Compound & Symmetry & Case & Method & Remark & Substitutional energy [eV] \\
\hline
BaZnPb & P63/mmc & Cu substituting for Zn, 1 in 8 & r2SCAN meta-GGA & - & 0.51 \\
LiNbO3-type magnesium titanium trioxide & - & $\mathrm{Zr_{Ti}}$ center, 1 of 8 replaced & DFT (PBEsol) & - & -0.59 \\
AlB2-type ZrB2 & P6/mmm & Ga substituting for B, 1 in 16 & MS1 & doubtful: it includes the strain energy of another functional's geometry & 2.66 \\
akimotoite (magnesium metasilicate) & R-3, no. 148 & $\mathrm{Ru_{Si}}$ center, 1 of 14 replaced & DFT (PBEsol) & - & 6.57 \\
Ni$_{2}$AuSn$_{4}$ & R-3m, no. 166 & $\mathrm{In_{Au}}$ center, 1 of 4 replaced & DFT (PBEsol) & doubtful & 0.62 \\
WTi$_{2}$O$_{6}$ & C222, no. 21 & $\mathrm{Nb_{W}}$ center, 1 of 4 replaced & HSE06 hybrid DFT & doubtful: it includes the strain energy of another functional's geometry & -3.08 \\
Zr$_{5}$Al$_{2}$Sn & Fmmm, no. 69 & $\mathrm{Sc_{Zr}}$ center (14-fold site), 1 of 20 replaced & r2SCAN meta-GGA & - & 0.07 \\
paolovite (Pd$_{2}$Sn) & - & $\mathrm{Ga_{Sn}}$ center, 1 of 8 replaced & HSE06 hybrid DFT & - & -0.27 \\
MoPt$_{2}$Si$_{3}$ & Pmc2$_{1}$, no. 26 & vanadium-on-Mo substitution, 1 of 4 replaced & HSE06 hybrid DFT & - & -0.12 \\
HgZn$_{3}$Se$_{3}$Te & P3m1, no. 156 & $\mathrm{Br_{Te}}$ center, 1 of 4 replaced & MACE-MPA-0 (machine-learned potential) & - & -1.00 \\
Ba$_{2}$Mg$_{6}$Ge$_{3}$ & P31m, no. 157 & $\mathrm{Sn_{Ge}}$ center, 1 of 9 replaced & r2SCAN meta-GGA & - & -0.01 \\
NpNi$_{2}$ & C2/m, no. 12 & $\mathrm{La_{Np}}$ center, 1 of 12 replaced & PET-OMat-S (machine-learned potential) & doubtful & -0.10 \\
BiIn3Se6 & P21/m & Pb substituting for In (site 2 of 3), 1 in 12 & BEEF-vdW & doubtful: it includes the strain energy of another functional's geometry & 0.70 \\
Sc$_{4}$PtCu$_{2}$Ga & R-3m, no. 166 & $\mathrm{Zr_{Sc}}$ center (14-fold site), 1 of 16 replaced & r2SCAN meta-GGA & - & 0.51 \\
corundum-type diindium trioxide & R-3c, no. 167 & $\mathrm{Lu_{In}}$ center, 1 of 12 replaced & r2SCAN meta-GGA & - & -4.85 \\
Mg$_{6}$Pd$_{2}$Zn & P-3m1, no. 164 & $\mathrm{Cd_{Mg}}$ center (next to 3 Mg, 3 Pd and 1 Zn), 1 of 24 replaced & HSE06 hybrid DFT & - & 0.06 \\
Ru$_{3}$Ir & P6$_{3}$/mmc, no. 194 & $\mathrm{Cu_{Ru}}$ center, 1 of 18 replaced & PET-OMat-S (machine-learned potential) & - & 0.89 \\
La2Rh4AgSn3 & C222 & Sb substituting for Sn (8-fold site), 1 in 9 & HSE06 hybrid DFT & - & -0.35 \\
Sr2AuAg3Al4 & C222 & Si substituting for Al (site 2 of 3), 1 in 12 & mBEEF & doubtful: it includes the strain energy of another functional's geometry & 0.54 \\
Sn$_{3}$PtS$_{5}$Se$_{3}$ & Pm, no. 6 & $\mathrm{Te_{S}}$ center (site 1 of 5), 1 of 10 replaced & r2SCAN+D3(BJ)-ATM & - & 0.89 \\
CuPSe & Pnma, no. 62 & $\mathrm{Zn_{Cu}}$ center, 1 of 8 replaced & HSE06 hybrid DFT & - & -0.30 \\
HfTi$_{2}$VN$_{4}$ & P4mm, no. 99 & $\mathrm{Sn_{Ti}}$ center (site 1 of 2), 1 of 8 replaced & r2SCAN meta-GGA & doubtful: the cells may be in different spin or electronic states, so their differences needn't come from the stated change & 5.53 \\
Ti$_{2}$VMoC$_{4}$ & R3m, no. 160 & $\mathrm{Al_{Ti}}$ center (site 1 of 2), 1 of 8 replaced & r2SCAN meta-GGA & doubtful: the cells may differ in a second way, such as a distortion that only some of them made, so their differences needn't come from the stated change & 2.71 \\
MgAu3Cu & C2/c & Sn substituting for Mg, 1 in 6 & HSE06 hybrid DFT & - & 1.14 \\
Ba2AuTe2F2 & P-4m2 & I substituting for Te, 1 in 8 & HSE06 hybrid DFT & doubtful: it includes the strain energy of another functional's geometry & -1.42 \\
platinum (Pt) & - & $\mathrm{Si_{Pt}}$ center, 1 of 27 replaced & optB86b-vdW & doubtful: it includes the strain energy of another functional's geometry & -1.26 \\
delafossite PdCoO2 & R-3m & Na substituting for Pd, 1 in 7 & vdW-DF2 & - & -1.07 \\
D024 TiPd$_{3}$ & - & $\mathrm{Cr_{Ti}}$ center (site 1 of 2), 1 of 12 replaced & MACE-MPA-0 (machine-learned potential) & - & 2.04 \\
VCoGe & F-43m & P substituting for Ge, 1 in 8 & DFT (PBEsol) & doubtful & -0.60 \\
SrPd$_{3}$Si & C2/m, no. 12 & $\mathrm{Pt_{Pd}}$ center (12-fold site), 1 of 18 replaced & HSE06 hybrid DFT & - & -0.23 \\
SrBi$_{2}$Al$_{2}$O$_{7}$ & R32, no. 155 & $\mathrm{Si_{Al}}$ center, 1 of 8 replaced & PBEsol+D3 & doubtful: it includes the strain energy of another functional's geometry & 0.59 \\
zinc orthosilicate (Zn$_{2}$SiO$_{4}$) & I-42d, no. 122 & $\mathrm{Zr_{Zn}}$ center, 1 of 8 replaced & PET-OMAD-S (machine-learned potential) & - & -1.31 \\